DFT results

Q: What does r2SCAN give for cubic perovskite RbPdF3?
A: The maximum local spin magnetic moment μ_spin within a sphere is 1.22 μ_B.

Task: estimate the r2SCAN result for TiNbB2 (#38).
Answer: wavelength of the reflectance dip 470 nm and reflectivity at the dip wavelength 43 %

Q: What does r2SCAN give for Sc3GeS2 (Immm) (remark: metallic, and in good metals electrons carry most of the heat)?
A: The electronic thermal conductivity from the Wiedemann–Franz law at room temperature is 39 W m-1 K-1, the Pugh's ductility index (B/G) is 1.43, the v_l is 6.75 km s⁻¹, the transverse sound velocity is 4.06 km s⁻¹, the mean sound speed is 4.49 km s⁻¹, the T_D is 502 K and the minimum lattice thermal conductivity κ_min is 1.2 W m-1 K-1.

Task: estimate the r2SCAN result for Rb2HAsO4·2H2O (#14).
Answer: H–O nearest-neighbor distance 0.99 angstrom, As–O nearest-neighbor distance 1.68 angstrom and Rb–O nearest-neighbor distance 2.81 angstrom